With rev-vdW-DF2//r2SCAN+rVV10, we obtain for the reaction O-H* + SiMe3Cl + MeNH2 → O-SiMe3* + MeNH2·HCl (first ligand exchange) on α-cristobalite SiO$_2$(101) with single silanols (one OH per surface Si) at 4.9 per nm² (surface supercell of 1.63 nm²) (remark: not checked against measurements) a co-adsorption energy of the two molecules in the initial state, with negative values meaning binding of -1.35 eV, an energy of the separated products relative to the separated reactants of -0.78 eV, a reaction energy ΔE, separated reactants → separated products, at the most favorable site found of -0.85 eV, a ΔE$_{rxn}$ from the separated reactants to the adsorbed products, prior to desorption of -2.13 eV and a product desorption energy of 1.34 eV. Calculations on the etch step (*N)2(*NH)Si(SH) + HF(g) + H2O(g) → (*N)2(*NH)SiF + H2O(g) + H2S(g) (HF replacing SH, with H2O as the proton's relay) on β-Si3N4(0001) with 6.0 NH2 and 6.0 NH per nm² (1.50 nm² cell) with RPBE//r2SCAN+rVV10 (remark: not checked against measurements; a lower adsorbed state, with the proton already passed, may exist) yield an energy change on co-adsorbing the two unreacted molecules (negative means bound) of -0.53 eV. Calculations on the etch step (*Si)2(*SiH)SiF + HF(g) + H2O(g) → (*Si)2SiF2 + *SiH2 + H2O(g) (HF breaking the Si-Si dimer bond, with H2O as the proton's relay; biaxially strained by -2%) on Si(100)-(2×1), with one H on each dimer atom (1.14 nm² cell) with HSE06-D3(BJ)//r2SCAN+rVV10 (remark: not checked against measurements) yield an energy change on co-adsorbing the two unreacted molecules (negative means bound) of -0.73 eV, a ΔE$_{rxn}$ with reactants and products at infinite separation of -1.31 eV, a ΔE (separated reactants → adsorbed products) of -1.51 eV and a desorption energy of the gas-phase product of 0.20 eV.